Simulation summary

| compound | symmetry | system | method | remark | specific surface energy [J/m^2] |
|---|---|---|---|---|---|
| Sc₅SnBi₄(110) surface | I4/m, tetragonal | t_film = 6.6 Å | DFT (PBEsol) | - | 0.88 |
| Hf₂Ru(101) surface | P4/mmm, tetragonal | t_film = 12.3 Å | r2SCAN meta-GGA | - | 2.40 |
| NdScGe(001) surface | I4/mmm, tetragonal | t_film = 7.9 Å | PBEsol+SOC | - | 0.70 |
| Au₃Sb₂(11-20) surface | R-3m, rhombohedral | t_film = 5.9 Å | rev-vdW-DF2 | doubtful: it includes the strain energy of another functional's geometry | 0.79 |